| crystal | space group | system | method | remark | result |
|---|---|---|---|---|---|
| SnSi3Ge4 | Cm | +0.8% biaxial strain in the (001) plane | GFN1-xTB (tight binding) | doubtful: the gap is so narrow that the bands may be crossed or inverted | calculated band gap 0.08 eV |
| TaMo3C4 | Cmmm | - | PET-OMAD-S (machine-learned potential) | - | cell volume per atom 10.4 Å³/atom |